Simulation summary

compound; symmetry; system; expt.; functional; remark; result
trigonal ordered Hf0.8Ti0.2S0.8Se1.2; P3m1; neutral Hf monovacancy (VHf) (site 1 of 4), 45-atom cell; -; rVV10; -; electronic density of states near the Fermi level (within about 0.4 eV) 0.208 states/eV per atom
Zr2VSe6; -; neutral Zr-on-V antisite in a sheet, 36-atom cell; -; r²SCAN; -; "electronic density of states near the Fermi level (within about 0.4 eV) 0.259 states/eV per atom; near-E_F spin polarization 73.14 %; total spin moment per cell 3.412 Bohr magnetons; maximum spin magnetic moment on a single atom 1.362 Bohr magnetons"
monoclinic Ba2AlTe4; P21/m; neutral Te monovacancy (VTe) (site 2 of 3), 28-atom cell; -; r²SCAN; doubtful: the cells may differ in a second way, such as a distortion that only some of them made, so their differences needn't come from the stated change; electronic density of states near the Fermi level (within about 0.4 eV) 0.026 states/eV per atom
hexagonal Mn3Ge; P63/mmc; -; ordered moment = 2 μB (hexagonal, for Mn, neutron diffraction); TM; -; "electronic density of states near the Fermi level (within about 0.4 eV) 1.024 states/eV per atom; near-E_F spin polarization 12.94 %; maximum spin magnetic moment on a single atom 1.642 Bohr magnetons"
orthorhombic ordered In0.5Ga0.5As; Amm2; -; -; SG4; -; electronic density of states near the Fermi level (within about 0.4 eV) 0.349 states/eV per atom
tetragonal AuCu3Al2; I41/amd; -; -; HSE12s; -; electronic density of states near the Fermi level (within about 0.4 eV) 0.194 states/eV per atom
orthorhombic BaMg5Ga2; Immm; -; -; PBEsol; -; electronic density of states near the Fermi level (within about 0.4 eV) 0.416 states/eV per atom
rhombohedral Mn4Co3; R-3; neutral Mn on the Co site (MnCo), 28-atom cell; -; PBEsol; doubtful; "electronic density of states near the Fermi level (within about 0.4 eV) 0.891 states/eV per atom; near-E_F spin polarization 49.02 %; total spin moment per cell 48.81 Bohr magnetons; maximum spin magnetic moment on a single atom 2.720 Bohr magnetons"
SrCaPtCuAl4; Pm; -; -; r²SCAN; -; "electronic density of states near the Fermi level (within about 0.4 eV) 0.395 states/eV per atom; enthalpy of mixing ΔH_mix from the Amm2 end members Sr2PtCuAl4 and Ca2PtCuAl4 9.473 meV atom⁻¹"
orthorhombic YRh2B2C; Fmmm; -; -; OFR2; -; electronic density of states near the Fermi level (within about 0.4 eV) 0.366 states/eV per atom
trigonal Co6Pd; P-3m1; -; -; r²SCAN; -; "electronic density of states near the Fermi level (within about 0.4 eV) 0.770 states/eV per atom; near-E_F spin polarization -65.80 %; maximum spin magnetic moment on a single atom 1.906 Bohr magnetons"
tetragonal PtCu6Zn; P4/mmm; Hg substitutional on Zn (HgZn), 1 in 4; -; PBEsol; -; electronic density of states near the Fermi level (within about 0.4 eV) 0.294 states/eV per atom